First-principles data

gaseous Ir(acac)(C4H6) (name: (acetylacetonato)(butadiene)iridium) was studied in binary-encounter-Bethe (BEB) theory on G0W0 levels//ωB97X-D3(BJ) (remark: not checked against measurements), where its total electron-impact ionization cross section at 50 eV equals 33.6 Å², its total electron-impact ionization cross section at 70 eV equals 35.3 Å², its total electron-impact ionization cross section at 100 eV equals 34.4 Å², its total electron-impact ionization cross section at 200 eV equals 27.4 Å², its total electron-impact ionization cross section at 500 eV equals 16.2 Å² and its total electron-impact ionization cross section at 1000 eV equals 9.81 Å².
a freestanding ZrO₂ membrane with (101) faces and 6 cation layers, derived from the tetragonal P42/nmc polymorph (indexed on a 3.6 × 3.6 × 5.2 Å cell, with 2 H2O taken up on each face, doped with 1 Si for Zr per 45 Å² cell, dopants in the outermost cation layer) was studied in r2SCAN on r2SCAN+rVV10 geometries (remark: not checked against measurements), where its solution energy with α-cristobalite consumed and monoclinic ZrO₂ released equals 0.507 eV per Si.
H interstitial in amorphous In-Al-Zn-O (In:Al:Zn = 3:1:2) (EF at CBM, ½H₂ as reference state, 154-atom structure no. 4) was studied in r2SCAN (remark: a learned potential made the glass; the activation energy is too high, to judge by measurements on In-Ga-Zn oxides), where its combined formation (lowest) and long-range migration energy, E_f + Eb, in the +1 charge state equals 0.08 eV.
Within HISS, a Ca–Mn defect pair (Ca_Ga–Mn_Ga) in wurtzite gallium nitride (μ_tot(q = +1) = 2 μB, μ_tot(q = 0) = 3 μB) (remark: such values missed their lab check) is found to have a vertical emission energy for radiative capture of an electron by the defect in charge state +1 of 2.40 eV, a vertical excitation energy from the defect level to the CBM, initial charge state 0 of 3.87 eV, a vertical emission energy for radiative capture of a hole by the defect in charge state 0 of 0.19 eV and a vertical valence-band-to-defect transition energy, initial charge +1 of 1.66 eV.
the transition state of the gas-phase ligand metathesis of HfF₄ with BBr₃ yielding HfBrF₃ and BBr₂F (reaction path with spin multiplicity 1) was studied in ωB97X-D3(BJ), where its interatomic distance R(B-F) of the incipient bond equals 2.15 Å and its MBO of the forming B–F bond equals 0.20.
Within r2SCAN, N on O's site with added H near the interface of amorphous SiO2 on β-Ga2O3(-201) (site 3.1 Å deep in the β-Ga₂O₃ layer from interface 1) (remark: one site in one model; this method missed its lab check) is found to have a N–H bond length in charge state 0 of 1.014 Å, a harmonic N-H stretch wavenumber, charge state 0 of 3515 cm-1, an anharmonic N-H stretch wavenumber, charge state 0 of 3373 cm-1, a harmonic vibrational frequency of the N-D stretch, charge 0 of 2569 cm-1 and an anharmonic N-D stretching frequency, charge state 0 of 2492 cm-1.
Within LDA, zinc blende AlN with Mg on 8.33% of the cation sites and Ge on 8.33% of the cation sites (stress-free, one quasi-random Al40Mg4Ge4N48 cell) (remark: not checked against measurements) is found to have a lattice parameter a of 4.371 Å.
the second intermediate in the aqueous cleavage of the Si-N bond of Si(NH2)(OH)2-N(SiH3)2 (a cluster model of silicon nitride) by HF2⁻ with NH4⁺ (3 further explicit waters, etchant at 1 mol/L, its parts already together, associative path; at this point: adduct) was studied in B3LYP-D4/C-PCM, where its r(Si–N_leaving) equals 1.841 Å.
Hg at the Sn position in cassiterite (tin dioxide) (charge -1, spin 1/2, about C2h symmetry, nucleus: Sn with 6 O at 1.97 to 2.08 Å, 3.22 Å from the atom with the most spin, mean of 2 alike) was studied in HSE06 (remark: the isotropic part lacks core polarization), where its tin-119 hyperfine tensor eigenvalue with the smallest absolute value equals 70.1 MHz, its A(¹¹⁹Sn) principal value (middle in magnitude) equals 71.8 MHz and its principal ¹¹⁹Sn hyperfine coupling constant of largest magnitude equals 72.1 MHz.
Within r2SCAN on HSE06 geometries, Fe on Ga's site next to interstitial H in beta-Ga2O3 (C2/m) (charge 0, spin 2, on the Ga site with 6 O at a mean 2.00 Å, about C1 symmetry, nucleus: Fe with 6 O at 1.99 to 2.30 Å, part of the defect and with the most spin) (remark: transition-metal guests' couplings missed their lab check; the orbital term is left out, and may be large) is found to have an isotropic ⁵⁷Fe hyperfine coupling constant A_iso of -16.5 MHz and an anisotropic ⁵⁷Fe hyperfine coupling constant b (A∥ = a + 2b) of 5.41 MHz.
Within RPBE on r2SCAN geometries, Bi at the N position in titanium nitride (Fm-3m) (element-rich limits at μi = μi(pure element) or where a vacancy formation energy reaches zero, other compounds neglected) (remark: not checked against measurements) is found to have a defect formation energy of dissolved Bi, Ti-rich chemical potentials, bulk Bi reference of 9.86 eV and a defect formation energy of dissolved Bi, N-rich chemical potentials, bulk Bi reference of 11.63 eV.
Within PBEsol, Ru at the Cu(111)/W(110) coincidence interface (one impurity atom per 1.11 nm², near-coincidence match of 10:8 surface cells, in-plane rotation 5.3°, misfit accommodated by straining the tungsten -0.3% and -2.3%) (remark: the same calculation in r2SCAN missed its lab check; an idealized interface, with no sites tried inside the W; the conductor would break within itself first) is found to have a change in ideal work of separation per segregant atom, Rice-Wang thermodynamic model, segregant on the W fracture surface (negative if embrittling) of 0.17 eV.
a shorted capacitor of tetragonal (P4mm) PbZr0.5Ti0.5O3 (001) between Ag(001) electrodes (16 cation planes thick, ending in (Zr,Ti)O2 below and PbO above, ordered alloy, fcc Ag strained to fit the film, single domain) was studied in RPBE on r2SCAN+rVV10 geometries (remark: not checked against measurements; an interface reacted), where its Eup − E_down per unit area equals -1.45 J m-2.
Ag diffusing by the vacancy mechanism in Ru₂Al₃ (I4/mmm) (Ru-site substitutional–vacancy pair, vacancy also on the Ru site) was studied in r2SCAN, where its net atomic charge of Ag from Bader analysis, lowest-energy state equals -1.51 e, its Ag magnetic moment in the lowest-energy configuration equals 0 μ_B, its defect-induced volume change upon relaxation, lowest-energy state equals 3.2 Å³, its nearest silver-aluminum separation in the lowest-energy state equals 2.62 Å and its nearest silver-ruthenium separation in the lowest-energy state equals 2.90 Å.
CHOH adsorbed on Ir(211) precovered with 1.6 hfac per nm² (1.82 nm² cell, hfac: hexafluoroacetylacetonate) was studied in r2SCAN+rVV10//rev-vdW-DF2 (remark: the same calculation in rev-vdW-DF2 missed its lab check on clean surfaces; the clean surface's cell may differ in width), where its shift in adsorption energy vs. the clean surface (positive if weaker) equals -0.06 eV.
90° Shockley partial dislocation with an Ar interstitial in silicon (Fd-3m) (Burgers vector 1/6⟨112⟩, line along ⟨110⟩, glide plane (111), core structure: glide set, with the double-period reconstruction, one defect per 15.4 Å of line) was studied in HSE06 on r2SCAN geometries (remark: not checked against measurements), where its thermodynamically stable defect charge state at the core, midgap Fermi level equals 0.00 e, its thermodynamically stable defect charge state in bulk, midgap Fermi level equals 0.00 e, its charge transition level ε(+2/+1) in the bulk, relative to the VBM equals 0.14 eV and its charge transition level ε(+1/0) in the bulk, relative to the VBM equals 0.29 eV.
interstitial Co in amorphous TeO₂ (in the 0 charge state, mean over the most stable site of each cell) was studied in r2SCAN (remark: not checked against measurements; a learned potential made the glass), where its solution energy relative to bulk Co equals -0.09 eV and its solution energy (atomic Co reference) equals -4.71 eV.
oxygen interstitial in a-In₂O₃ (at a site where it rests at charge 0 as a peroxide ion, with O bonded to In at 2.20 Å, In at 2.49 Å, In at 2.58 Å, In at 2.65 Å, and O bonded to In at 2.21 Å, In at 2.27 Å, In at 2.31 Å) was studied in r2SCAN (remark: a learned potential made the glass; not checked against measurements, and a related check on crystals missed; the RPA puts such levels lower in energy; one site in one model), where its trap depth Ec − Et (0/2-) equals 0.40 eV.
An Al–N defect pair (Al_La–N_O) in hexagonal lanthanum oxide (ground-state structure at each charge state q) was studied in DD-r2SCAN (remark: the supercell may bias an open shell's anisotropy; not checked against measurements), where its P_min (q = +4, EF at VBM), lowest principal value of the elastic dipole tensor Pij (P > 0 for expansion) equals -0.1 eV, its intermediate principal value of the elastic dipole tensor (positive = expansive) for charge state +4, Fermi level at the VBM equals 4.6 eV and its largest elastic dipole eigenvalue at charge +4, Fermi energy at the valence-band maximum (positive if the lattice expands) equals 14.0 eV.
gaseous Ge(OAc)2 (name: bis(acetato)germanium) was studied in G0W0@ωB97X-D3(BJ)//ωB97X-D3(BJ) (remark: not checked against measurements), where its negative of the energy of occupied level 15 relative to vacuum, counted from the highest, degenerate levels grouped equals 24.5 eV, its negative of the energy of occupied level 16 relative to vacuum, counted from the highest, degenerate levels grouped equals 30.4 eV and its negative of the energy of occupied level 17 relative to vacuum, counted from the highest, degenerate levels grouped equals 33.6 eV.
Within DD-r2SCAN, N at the O position in cubic scandium oxide (N↑ − N↓ equivalent to 1 μB at q = +4 and 2 μB at q = +3, higher-lying local minimum at q = +3) (remark: it has rearranged away from the named sites; one charge is never the lowest (negative U); such values missed their lab check) is found to have a vertical emission energy for radiative capture of an electron by the defect in charge state +4 of 1.68 eV, a vertical excitation energy from the defect level to the CBM, initial charge state +3 of 4.07 eV, a vertical emission energy for radiative capture of a hole by the defect in charge state +3 of 2.64 eV and a vertical valence-band-to-defect transition energy, initial charge +4 of 5.03 eV.
Within r2SCAN, an H atom (of a hydroxyl; nearest O at 0.982 and 1.81 Å; its O has Zn at 1.99 Å (which has 4 O), In at 2.17 Å (6 O), Ga at 2.27 Å (5 O)) at interstitial H (charge +1; as a hydroxyl; nearest metals Zn at 2.3 Å, Ga at 2.6 Å, Ga at 2.7 Å, In at 2.9 Å and Zn at 2.9 Å) in amorphous InGaZnO_x (In/Ga/Zn molar ratio 1/1/4) (remark: such values missed their lab check, which had only other elements; a learned potential made the glass) is found to have a ²H NMR quadrupolar coupling parameter C_Q of 0.243 MHz and a quadrupolar asymmetry of 0.01.
Within r2SCAN on HSE06 geometries, Rh at the Zn position in wurtzite zinc oxide (charge +1, spin 1, about C3v symmetry, nucleus: O with 3 Zn at 1.97 to 2.01 Å and 1 Rh at 2.04 Å, 2.04 Å from the atom with the most spin, mean of 3 alike) is found to have an e²qQ/h for ¹⁷O of 2.62 MHz and a Voronoi atomic spin population ρ of 0.180 electrons.
Within r2SCAN, near-interface C_O in an a-Al₂O₃/a-InGaZn₄O₇ stack (6.6 Å into the a-InGaZn₄O₇ from interface 1) (remark: one site in one model; shallow levels aren't counted; a nearby site is lower; a lower state of another sort isn't counted; includes a wider rearrangement of the stack) is found to have a stable defect charge at EF − EV = 0, with EV that of a-InGaZn₄O₇ of 6 e and a stable charge state at the CBM of amorphous InGaZn₄O₇ of 4 e.
A F–F defect pair (F_O–F_O) in rutile (titanium dioxide) (charge state 0, total spin 1, approximate point group C2) was studied in DD-PBE0 on HSE06 geometries, where its spin population summed over all F atoms equals 0.00 electrons, its spin population summed over all O atoms equals 0.06 electrons and its spin population summed over all Ti atoms equals 1.94 electrons.
Within HSE06 on r2SCAN geometries, a single Ni impurity atom in a bond-switched amorphous SiO₂ network at ordinary density (+2 charge state, Fermi level at the middle of the gap, averaged over supercells using the most stable site in each) (remark: not checked against measurements; the glass is a bond-switching model) is found to have a solution energy (atomic Ni reference) of -0.66 eV.
Within harmonic transition-state theory on optB88-vdW//rev-vdW-DF2, the loss of one H atom from adsorbed HCOOH to the Mo(110) surface, leaving COOH* and H*, at a CO precoverage of 10.7 per nm² (in-plane cell area 1.12 nm²) (remark: the same calculation in rev-vdW-DF2 missed its lab check on clean surfaces' barriers; the barrier may be too high, as the path starts above the reactants' lowest state) is found to have a log10 kf(200 °C) in s⁻¹ of 3.9, a log10 kf(300 °C) in s⁻¹ of 5.5, a log10 kf(400 °C) in s⁻¹ of 6.7 and a common logarithm of the rate constant of the back reaction in s⁻¹ per site, at 300 °C and unit coverages of 3.0.
P substituting for Si, plus added H, near the interface of the HfO₂/SiO₂ stack on Si₀.₇₅Ge₀.₂₅(001) strained to Si (Si₀.₇₅Ge₀.₂₅ side, 7.3 Å from interface 1, i.e. the upper (001) face of Si₀.₇₅Ge₀.₂₅ meeting SiO₂) was studied in r2SCAN (remark: one site in one model; the passivant doesn't stay bonded at the defect; its depth differs with its charge; this method missed its lab check), where its Si–H bond length in charge state 0 equals 1.586 Å, its harmonic Si-H stretch wavenumber, charge state 0 equals 1534 cm-1, its anharmonic Si-H stretch wavenumber, charge state 0 equals 1408 cm-1, its harmonic vibrational frequency of the Si-D stretch, charge 0 equals 1104 cm-1 and its anharmonic Si-D stretching frequency, charge state 0 equals 1038 cm-1.
Within r2SCAN on HSE06 geometries, W on Hf's site in HfO2 (Pca21) (charge -2, spin 1, about C1 symmetry) (remark: this charge is never the stable one; the electron may be partly the host's own) is found to have a spin population summed over all Hf atoms of 0.07 electrons, a spin population summed over all O atoms of 0.42 electrons and a spin population summed over all W atoms of 1.50 electrons.
Vanadium diffusing by the vacancy mechanism in molybdenum phosphide (P-6m2) (Mo-site substitutional–vacancy pair, vacancy also on the Mo site) was studied in r2SCAN, where its net atomic charge of V from Bader analysis, lowest-energy state equals 1.16 e, its V magnetic moment in the lowest-energy configuration equals 0 μ_B, its defect-induced volume change upon relaxation, lowest-energy state equals -5.0 Å³ and its nearest vanadium-phosphorus separation in the lowest-energy state equals 2.41 Å.
An O–O defect pair (O_P–O_P) in cubic indium phosphide (F-43m) (charge +1, spin 1/2, about Cs symmetry, nucleus: P with 4 In at 2.56 Å, 6.53 Å from the atom with the most spin, mean of 2 alike) was studied in PBEsol on HSE06 geometries (remark: this charge is never the stable one; the isotropic part lacks core polarization; in a test radical the isotropic part was over 25% off the all-electron value), where its ³¹P isotropic hyperfine interaction a_iso equals 17.8 MHz and its dipolar ³¹P hyperfine coupling T (A∥ = A_iso + 2T) equals 4.18 MHz.
Within RPBE//rev-vdW-DF2, the reaction NiCl2* + Si* → NiCl* + SiCl* on Ni/Si-terminated NiSi(010) (axes b < a < c) (remark: this method puts whole depositions too far uphill) is found to have an energy of reaction with all species adsorbed separately of -0.69 eV.